When the aqueous cleavage of the Si-O bond of SiF3-OSO2OH (a cluster model of SiO2 in sulfuric acid) by water (helped by H3PO4) (plus 3 explicit H2O, etchant conc. 1 M, proceeding associatively) is calculated with LC-ωPBE-D3(BJ)/SMD//B3LYP-D4 (remark: this method missed its lab check; a lower path may exist), the overall free-energy barrier ΔG‡ (25 °C, largest climb from the reactants or any earlier minimum, even an off-pathway one) is 36.1 kJ/mol and the log10 of the Eyring rate constant per bond (s⁻¹) at 25 °C and 1 M etchant is 6.5.
We ran ωB97M-V//ωB97X-D3(BJ) on gaseous ClO3⁻ (anion of: chlorine trioxide) and found that its lowest-energy spin multiplicity is 1.
We ran transition-state theory on ωB97M-V//r²SCAN+rVV10 on H2 adsorbed on Si(100) (2×1) reconstructed surface with every dimer atom capped by one H (A = 1.18 nm² per cell) (remark: not checked against measurements) and found that its log10 of the molecular desorption rate constant in s⁻¹ at 150 °C is 12.5, its log10 of the molecular desorption rate constant in s⁻¹ at 250 °C is 12.5, its log10 of the molecular desorption rate constant in s⁻¹ at 350 °C is 12.5 and its log10 of the molecular desorption rate constant in s⁻¹ at 450 °C is 12.4.
When CH2NC* → CH2* + CN* on Si-terminated RhSi(011) (MnP-type, b < a < c) is calculated with harmonic transition-state theory on r²SCAN+rVV10//rev-vdW-DF2 (remark: the same calculation in rev-vdW-DF2 missed its lab check on barriers), the decadic logarithm of the forward rate coefficient in s⁻¹ at 200 °C is 1.0, the decadic logarithm of the forward rate coefficient in s⁻¹ at 300 °C is 3.3, the decadic logarithm of the forward rate coefficient in s⁻¹ at 400 °C is 5.0 and the lg(k_rev/s⁻¹) at 300 °C, site-normalised, unit coverages is 2.1.
We ran PBE0-D3(BJ)//ωB97X-D3(BJ) on Cl-atom loss on electron ionization of gaseous HfHCl3 (products: HfHCl2⁺ + Cl + 2 e⁻) (remark: not checked against measurements) and found that its thermochemical threshold at 0 K is 12.90 eV.
When the reaction Al* + F* + HBr(g) → AlBr* + HF(g) at a top Al atom (originally bonded to 3 F and 3 O) on fluorinated α-Al2O3(0001) with 10.2 F/nm² (with surface reconstruction, 1.37 nm² surface cell) is calculated with ωB97M-V//r²SCAN+rVV10 (remark: not checked against measurements; the starting site has a lower form; the surface has many rebuilt forms, and lower ones may exist), the reaction energy of the ligand's uptake is 0.24 eV.
When the reaction Ru(chd)(CO)3 → C9H7O3Ru* + H* (by C-H scission; Ru(chd)(CO)3 = tricarbonyl(1,3-cyclohexadiene)ruthenium) on bare (001) face of TiSi2 in the C54 structure (Strukturbericht notation) (1.57 nm² supercell, gas pressure 10 Pa) is calculated with transition-state theory on rev-vdW-DF2//r²SCAN+rVV10 (remark: this method missed its lab check on sticking probabilities; the product is barely a minimum; the slab has a lower form; with estimated vibrations), the log10 of the reverse rate constant in s⁻¹ at 250 °C is 11.0.
When O-vacancy defect near the interface of an amorphous HfO2 film on amorphous InGaZn4O7 (1.8 Å from interface 1 in a-InGaZn4O7, coordinated by 1 Ga, 1 In and 2 Zn, EF at the a-InGaZn4O7 VBM, chemical potential referenced to O2 molecules) is calculated with HSE06 hybrid DFT (remark: one site in one model; a lower structure may be missing; not checked against measurements), the E_form(q = +2) is -2.78 eV.